* N4W3Zr (Pm-3m): PW91 (remark: doubtful) DOS near EF (about ±0.2 eV) 0.587 states/eV per atom
* niccolite (AsNi), pressurized to 15 GPa: DFT (PBEsol) DOS near EF (about ±0.2 eV) 0.466 states/eV per atom, mean magnitude of the group velocity on the Fermi surface 6.021 10⁵ m/s, Drude ħω_p (rms average over x, y and z) 6.944 eV, Drude ħω_p (ab-plane component) 6.899 eV, unscreened plasma frequency along c 7.033 eV, (ρλ)_avg over directions 8.003 10⁻¹⁶ Ω m²
* NbRu2Ta (P4/mmm): DFT (PBEsol) DOS near EF (about ±0.2 eV) 0.874 states/eV per atom, mean magnitude of the group velocity on the Fermi surface 3.960 10⁵ m/s, Voigt–Reuss–Hill shear modulus 88.33 GPa, Young's modulus E in the Hill approximation 237.6 GPa, elastic constant C11 422.9 GPa, elastic constant C12 151.4 GPa
* AgLi2Pb (F-43m): r2SCAN meta-GGA DOS near EF (about ±0.2 eV) 0.262 states/eV per atom, mean magnitude of the group velocity on the Fermi surface 10.41 10⁵ m/s
* Nb2Ta (I4/mmm), with the lattice vectors of TaMo2: DFT (PBE) DOS near EF (about ±0.2 eV) 1.214 states/eV per atom, mean magnitude of the group velocity on the Fermi surface 5.327 10⁵ m/s
* C15 LaPt2: DFT-LDA DOS near EF (about ±0.2 eV) 0.371 states/eV per atom
* TiVC (R3m): DFT (PBE) DOS near EF (about ±0.2 eV) 0.883 states/eV per atom, mean magnitude of the group velocity on the Fermi surface 2.661 10⁵ m/s
* Nb2B (P-3m1), on the lattice of Nb2C: r2SCAN meta-GGA DOS near EF (about ±0.2 eV) 0.577 states/eV per atom, mean magnitude of the group velocity on the Fermi surface 4.390 10⁵ m/s, Drude ħω_p (rms average over x, y and z) 4.903 eV, Drude ħω_p (ab-plane component) 5.396 eV, unscreened plasma frequency along c 3.726 eV, (ρλ)_avg over directions 9.868 10⁻¹⁶ Ω m²